With binary-encounter-Bethe (BEB) theory on Hartree-Fock orbitals with an ωB97M-V threshold, we obtain for gaseous InMe2(OAc) (name: (acetato)dimethylindium) (remark: not checked against measurements) a maximum total electron-impact ionization cross section of 16.4 Å² and a position of the maximum in the electron ionisation cross-section of 84 eV.